Formula, Space group, Case, Functional, Remark, Result
gaseous Ru(CO)4(NCMe), -, name: (acetonitrile)tetracarbonylruthenium, binary-encounter-Bethe (BEB) theory on G0W0 levels//ωB97X-D3(BJ), not checked against measurements, electron-impact ionisation rate coefficient for Maxwellian electrons at kT = 2 eV 1.2e-15 m³/s; electron-impact ionisation rate coefficient for Maxwellian electrons at kT = 3 eV 6.8e-15 m³/s; electron-impact ionisation rate coefficient for Maxwellian electrons at kT = 5 eV 3.5e-14 m³/s; electron-impact ionisation rate coefficient for Maxwellian electrons at kT = 10 eV 1.7e-13 m³/s
"hydroxylated β-Ga2O3(010), with 5.8 terminal OH and 5.8 bridging OH per nm²", -, "C atom (in C2H5Ga; bonded to 2 H, C and Ga) of the adsorbed product of the step O-H* + O-GaEt2* → (O)2GaEt* + C2H6 (earlier: GaEt3 binds at O-H and loses Et as C2H6), coverage 0.73 per nm²", HSE06 ΔSCF on r²SCAN+rVV10 geometries, "its lab check passed, but had no case like this; the product may have lower forms", "C 1s core-level binding energy (CLBE, from the surface's pre-adsorption vacuum level, aligned to one measured peak) 288.64 eV"
bare In0.5Ga0.5As(110), -, "recoil ejection of Ga from the surface, kick along the outward normal to the Ga atom, which has 3 Ga-As bonds to the surface and lies 0.84 Å below the highest atom, 1.46 nm² cell at 0 K, one trajectory after a recoil of 6.373 eV", r²SCAN molecular dynamics, -, net potential-energy increase ΔEp after 113.87 fs 4.21 eV; net potential-energy increase ΔEp after 139.46 fs 4.77 eV; net potential-energy increase ΔEp after 169.72 fs 5.21 eV; net potential-energy increase ΔEp after 198.54 fs 5.40 eV
isolated slab with 8 metal-atom layers built from bulk ferroelectric Pca21 ZrO2 in the (011) orientation, -, "c-axis polarization, 38 Å² cell, 1 H2O added to each surface, 1 H⁺ relocated from the positively poled to the negatively poled surface", r²SCAN+rVV10, not checked against measurements; the bare film is only metastable; sensitive to the arrangement of H, "Δ(E_vac − E_VBM) relative to the bare film (bulk VBM, mean of the two faces) 1.00 eV"
polar orthorhombic hafnium oxide, Pca21, "N–N complex (N_O–N_O), defect charge +3, O_3c and O_4c sites, C1 point symmetry", RPBE at r²SCAN's lattice, -, bond length r(N–N) in the defect center 1.187 angstrom
reaction Ir(EtCp)(cod)* → Ir(EtCp)* + cod* on Ir(111) precovered with 1.2 (EtCp) per nm², -, "1.61 nm² cell, cod: 1,5-cyclooctadiene", harmonic transition-state theory on rev-vdW-DF2, "this method missed its lab check on clean surfaces' barriers; a lower path, on which other bonds change too, may exist; DFT didn't follow the whole path; may be too fast, as any rise to the separated fragments isn't counted", "base-10 logarithm of the forward reaction rate constant in s⁻¹ at 200 °C -8.8; base-10 logarithm of the forward reaction rate constant in s⁻¹ at 300 °C -5.0; base-10 logarithm of the forward reaction rate constant in s⁻¹ at 400 °C -2.3; log10(reaction probability per collision from the gas) at 300 °C, site blocking by the layer ignored -11.5"
wurtzite aluminum nitride, P63mc, "Hf incorporated on the Al sublattice (Hf_Al), charge 0, spin 1/2, about Cs symmetry, nucleus: N with 3 Al at 1.87 to 1.90 Å and 1 Hf at 2.10 Å, 2.1 Å from the atom with the most spin", r²SCAN on HSE06 geometries, -, ¹⁴N nuclear quadrupole coupling constant -0.61 MHz; spin density integrated over the atom's Voronoi cell 0.048 electrons
gas-phase reaction of RhCl(CO)2 with HF giving the oxidative-addition product RhHClF(CO)2, -, -, transition-state theory with Eckart tunneling on ωB97M-V//ωB97X-D3(BJ), this method missed its lab check on rates; may be far slower at low pressure, log10 of the bimolecular rate constant in cm³/(molecule·s) at 100 °C (high-pressure limit) -21.6; log10 of the bimolecular rate constant in cm³/(molecule·s) at 200 °C (high-pressure limit) -19.8; log10 of the bimolecular rate constant in cm³/(molecule·s) at 300 °C (high-pressure limit) -18.5; log10 of the bimolecular rate constant in cm³/(molecule·s) at 400 °C (high-pressure limit) -17.7
"OH/H-terminated GaAs(110), with one OH per surface Ga and one H per surface As", -, "reaction O-H* + Ti(NMe2)4 → O-Ti(NMe2)3* + HNMe2 (first ligand exchange), 1.35 nm² slab cell", r²SCAN+rVV10, this method missed its lab check on barriers, Ea from the adsorbed state 0.24 eV; relative energy of the transition state (zero = separated reactants) -0.79 eV; reverse barrier from the adsorbed products 0.75 eV
CH2 adsorbed on Ru(0001) precovered with 1.9 (MeCp) per nm², -, 1.59 nm² cell, rev-vdW-DF2, -, net atoms-in-molecules (AIM) charge of the adsorbate -0.50 e; Δφ on adsorption -0.07 eV; highest adsorbate normal-mode frequency (harmonic approximation) 2942 cm-1
reaction MoCp2Cl2(g) + 10/3 N2O(g) → Mo(s) + 4/3 CpH(g) + 10/3 CO(g) + 10/3 N2(g) + 2 HCl(g), -, -, RPBE//rev-vdW-DF2, "this method missed its lab check, putting depositions too far uphill", reaction energy (electronic) -4.02 eV; Gibbs free energy of reaction at 200 °C and 1 bar partial pressure of each gas -8.96 eV; Gibbs free energy of reaction at 300 °C and 1 bar partial pressure of each gas -9.86 eV; Gibbs free energy of reaction at 400 °C and 1 bar partial pressure of each gas -10.76 eV
amorphous Nb2O5, -, "one Kr atom, at one cell's bottleneck, in a ring of 7 Nb and 7 O atoms, centred 1.97 Å from the nearest atom of the undisturbed glass, closest contact Kr to O 2.72 Å", r²SCAN+rVV10, not checked against measurements; a learned potential made the glass; bonds of the glass change, "gas permeation barrier, taken as the maximum insertion energy along the easiest path through the glass with respect to the free gas 2.95 eV; Ea for diffusion (highest transition state on the easiest route through the glass vs. the most stable site) 2.45 eV; ΔZPE (permeation barrier) 0.02 eV"
gaseous CrO2(OiPr)2, -, name: diisopropoxodioxochromium, ωB97M-V without VV10//ωB97X-D3(BJ), not checked against measurements, isotropic static electronic polarizability 18.8 Å^3
an N vacancy near the interface of Si3N4 on the polar faces of Al0.25Ga0.75N, -, "5.5 Å into the amorphous Si3N4 from interface 1, the metal face, (0001), of Al0.25Ga0.75N against Si3N4, at a site bonded to 3 Si", HSE06, one site in one model; the defect moves or rebonds away from this site, total spin magnetization in charge state +1 0.00 Bohr magnetons; nearest Si–Si spacing across the vacancy for q = +1 2.32 angstrom
"Bi-substituted diamond (Fd-3m, Bi/(Bi+C) = 0.781%, Bi content 1.4×10²¹ cm⁻³)", -, "regularly spaced neutral dopants, constrained to the pristine r2SCAN cell, no SO coupling", r2SCAN, not checked against measurements; its carriers are neither clearly free nor bound, Ev(doped) − Ev(undoped) for the lowest sublevel of the split edge -0.770 eV; weight of the lowest split VBM level in the spectral function 19 %; doping-induced shift of the second-lowest VBM-derived level 0.203 eV; second-lowest-sublevel spectral weight of the split valence band edge Ev 77 %
"amorphous mixed oxide of indium, gallium and zinc in the atomic proportions 2:1:2", -, "O atom (bonded to 3 In and 1 Ga; 3.29 Å from the defect) at an O vacancy (charge +2; the missing O was bonded to 2 In and 1 Zn; nearest metals In at 1.7 Å, In at 2.4 Å, Zn at 2.8 Å, Ga at 3.1 Å and Zn at 3.5 Å)", HSE06 on r²SCAN geometries, such values missed their lab check; a learned potential made the glass, NQCC C_Q for ¹⁷O 1.06 MHz